First-principles data

At the DFT-PBE level, Cu2Al3 (space group R-3m) shows an a of 2.834 Å, a length of lattice vector c of 31.01 Å, a theoretical density of 4.803 g/cm3, an avg. NN distance rNN of 2.587 Å and a shortest interatomic distance d_min of 2.583 Å.
At the r²SCAN+D3(BJ) level, β-LiAl(1 1 0) (slab thickness = 6.7 Å) shows an electron work function of 4.14 eV.
According to DFT (r2SCAN), a neutral missing Mg atom (v_{Mg}) (next to 3 Se and 1 Te) in Mg6S2Se3Te (space group P3m1) (simulation box of 48 atoms) has an average displacement of first-nearest-neighbor atoms away from the defect site of -0.071 Å and a maximum atomic displacement in the host lattice of 0.278 Å.
At the PET-OMat-S (machine-learned potential) level, NbCrGe(10-10) (space group P-62m) (slab thickness = 11.6 Å) shows a surface formation energy of 2.29 J/m2.
At the DFT-PBE level, Ca2GaSn(0 1 0) (space group Amm2) (slab thickness = 9.1 Å) shows an electron work function of 2.99 eV.
At the DFT (LDA) level, the (100) surface of Ni2TlS2 (space group I4/mmm) (3.7 Å film) shows an electron work function of 4.76 eV.
At the DFT-PBEsol level, Ni substituting for Cu (Ni_{Cu}) in Au3Cu (space group Pm-3m) (on 1 of 8 sublattice sites) shows an a of 3.971 Å, a ⟨d⟩ from the doped site to its 12 NNs of 2.800 Å and a relative variation of the volume per atom of -0.257 %.
According to DFT-PBE, ScAlN2 (space group P4/mmm) has an alloy formation enthalpy from the Fm-3m parent compounds ScN and AlN of 178.0 meV atom⁻¹, a Voigt–Reuss–Hill shear modulus of 167.3 GPa, a modulus of elasticity (Hill average) of 397.4 GPa, a Poisson's ratio (Hill) of 0.188, a vL (polycrystal) of 10.33 km s⁻¹ and a polycrystalline transverse sound velocity of 6.404 km s⁻¹.
At the DFT-PBEsol level, InGaAlP3(11-20) (space group P3m1) (slab thickness = 5.9 Å) shows an ionization potential of 5.46 eV.
According to DFT-PBEsol, the (10-10) surface of AuFeTe2 (space group P-3m1) (14.3 Å film) (remark: doubtful) has a calculated energy band gap of 0.00 eV.
At the rSCAN level, cubic Ti2C shows a density of states within about 0.4 eV of the Fermi energy of 0.506 states/eV per atom.
At the HSE06@PBE level, Ga2AlP2As(11-20) (space group P3m1) (slab thickness = 7.9 Å) shows a calculated energy band gap of 1.92 eV.